With r2SCAN, we obtain for O vacancy with added N near the amorphous HfO₂/amorphous InGa₃Zn₂O₈ interface (z = 0.1 Å into amorphous HfO₂, with z = 0 at interface 2) (remark: one site in one model; one charge is only metastable; the glass itself may hold the carrier; includes a wider rearrangement of the stack; the same calculation in HSE06 missed its lab check) a transition level above valence band of amorphous InGa3Zn2O8 (+1/0) of 1.93 eV.

Calculations on O-vacancy defect near the interface of an amorphous Al₂O₃ film on amorphous InGa₃Zn₂O₈ (interface 2, depth 5.0 Å into a-InGa₃Zn₂O₈, CN(Ga) = 2, CN(Zn) = 2) with HISS (remark: one site in one model; one charge is only metastable; the glass itself may hold the carrier; not converged with the cell's size; a lower structure may be missing; the same calculation in HSE06 missed its lab check) yield a transition level above valence band of amorphous InGa3Zn2O8 (+2/+1) of 4.31 eV.